Computed values

formula	symmetry	functional	result
La2ZrFe9	R-3m	r²SCAN	nearest neighbours (Fe–Fe) 2.46 Å; nearest neighbours (Zr–Fe) 2.94 Å; nearest neighbours (La–Fe) 3.00 Å
Al3Mn4Cr2C3	C2/c, monoclinic	r²SCAN	nearest neighbours (Cr–C) 1.98 Å; nearest neighbours (Mn–C) 2.00 Å; nearest neighbours (Mn–Al) 2.69 Å
Al3Y2Si2	C2/m, monoclinic	r²SCAN	nearest neighbours (Si–Si) 2.38 Å; nearest neighbours (Al–Si) 2.61 Å; nearest neighbours (Y–Si) 2.89 Å
NiRhSi	P4/nmm	r²SCAN	nearest neighbours (Ni–Si) 2.31 Å; nearest neighbours (Rh–Si) 2.35 Å